Compound & Symmetry & System & Method & Result & experiment \\
\hline
rhombohedral Y$_2$LaS$_4$ & R$\bar{3}$m & - & r2SCAN+rVV10 & density 4.18 g/cm³; energy above competing phases 166 meV/atom; cohesive energy 5.92 eV/atom; states at Fermi level 0.25 per eV per atom & - \\
In3Se4 & R-3m & - & r2SCAN+rVV10 & density 5.90 g/cm³; energy above competing phases 37 meV/atom; cohesive energy 3.31 eV/atom; states at Fermi level 0.25 per eV per atom & - \\
triclinic Ti$_3$Zn$_2$O$_8$ & P$\bar{1}$ & - & r²SCAN & density 5.00 g/cm³; energy above competing phases 45 meV/atom; cohesive energy 5.83 eV/atom & ZnTi1.5O4 (alloy, spinel, Fd-3m): density = 4.52 g/cm³ (X-ray density) \\
triclinic Al$_5$Y$_8$Sr$_8$Ba$_8$Si$_3$O$_{37}$N$_3$ & P1 & - & r²SCAN & density 5.49 g/cm³; energy above competing phases 56 meV/atom; cohesive energy 6.17 eV/atom & - \\
monoclinic Ba$_2$Si$_2$Se & C2/c & - & r²SCAN & density 3.76 g/cm³; energy above competing phases 141 meV/atom; cohesive energy 4.28 eV/atom & - \\
monoclinic VBO$_4$ & C2/c & - & r²SCAN & density 2.77 g/cm³; energy above competing phases 26 meV/atom; cohesive energy 6.18 eV/atom & - \\
monoclinic V$_7$LiO$_{16}$ & P2$_1$/m & - & r²SCAN & density 3.80 g/cm³; energy above competing phases 26 meV/atom; cohesive energy 5.88 eV/atom; states at Fermi level 0.08 per eV per atom & - \\
monoclinic Th$_3$Ga$_3$CsTe$_3$ & C2/m & - & r2SCAN+rVV10 & density 7.16 g/cm³; energy above competing phases 22 meV/atom; cohesive energy 4.75 eV/atom; states at Fermi level 0.29 per eV per atom & - \\
tetragonal In$_2$V$_2$Ta$_{15}$ & P4/mmm & - & r²SCAN & density 14.45 g/cm³; energy above competing phases 68 meV/atom; cohesive energy 6.99 eV/atom; states at Fermi level 1.12 per eV per atom & - \\
Nd3TaN4 & C2/c & - & r²SCAN & density 9.33 g/cm³; states at Fermi level 0.221 per eV per atom & - \\
Ca2Pd7Al & P4/mmm & - & r²SCAN & density 8.57 g/cm³; energy above competing phases 42 meV/atom; cohesive energy 4.30 eV/atom; states at Fermi level 0.59 per eV per atom & - \\
trigonal SnTi$_9$S$_{16}$ & P$\bar{3}$m1 & - & r²SCAN & density 3.39 g/cm³; cohesive energy 5.06 eV/atom; states at Fermi level 0.486 per eV per atom & - \\
trigonal Zr$_3$Si$_2$C$_2$ & P$\bar{3}$m1 & - & GGA-PBEsol & density 5.42 g/cm³; energy above competing phases 189 meV/atom; states at Fermi level 0.24 per eV per atom & - \\
La7O7(O2)4 & Cm & - & r²SCAN & density 5.81 g/cm³; energy above competing phases 47 meV/atom; cohesive energy 6.14 eV/atom & - \\
monoclinic Hf$_5$Th$_3$Ca$_2$N$_{10}$ & C2/m & NM calculation & r²SCAN & density 11.00 g/cm³; cohesive energy 6.88 eV/atom; states at Fermi level 0.255 per eV per atom & - \\
monoclinic RuTa & P2/m & - & r²SCAN & density 14.83 g/cm³; energy above competing phases -42 meV/atom; cohesive energy 7.55 eV/atom; states at Fermi level 0.25 per eV per atom & RuTa (L1_0, P4/mmm): density = 14.83 g/cm³ \\